## 4H-germanium [P6_3/mmc], +1% biaxial strain in the (0001) plane
PET-OMAD-S (machine-learned potential) results
softest optical mode frequency at q = 0 (negative if unstable): 47.66 1/cm

## ordered Ta1.5Nb0.5O5 [Pm]
SCAN results
remark: doubtful: it includes the strain energy of another functional's geometry
heat of formation: -3.00 eV/atom

## ordered Hf0.4Ti0.6N [R-3m], +2% uniaxial strain along [0001]
WC results
calculated electronic band gap: 0.00 eV

## BaCaTi2O6 [Cmcm]
GGA-PBE results
atomic volume: 12.3 Å3/atom

## V2CO [R-3m], -1.5% biaxial strain in the (0001) plane
GGA-PBEsol results
ε⊥ (normal to the (0001) plane): 1.228 %

## rock-salt sodium hydride, -0.5% biaxial strain in the (001) plane
AM05 results
⟨ε∞⟩: 3.217
direction-averaged n(0): 1.794
Δn (ne − no): 0.004
measured: unstrained NaH (Fm-3m): refractive index = 1.47 (at 589 nm, 298 K)

## Ba2SrTi3O9 [Cmmm]
GGA-PBEsol results
electron effective mass m*: 0.55 m_0

## ordered W0.25Mo0.75S2 [P-6m2]
GFN1-xTB (tight binding) results
remark: doubtful: it relaxed to a cell whose proportions differ from the given one's by over 8%
hole effective mass mh* harmonically averaged over directions: 0.862 m_0
Hill shear modulus: 27.13 GPa
isotropic Young's modulus in the Voigt–Reuss–Hill (VRH) scheme: 70.06 GPa
C11: 163.1 GPa
C12: 41.53 GPa